DFT results

cubic Ga3AlP4 (space group No. 215), cobalt on the aluminum site, chemically ordered alloy / r2SCAN / distance from the Co atom to its nearest neighbour, P (charge -2) 2.25 Å / displacement of the Co atom from the lattice site (charge -2) 0.12 Å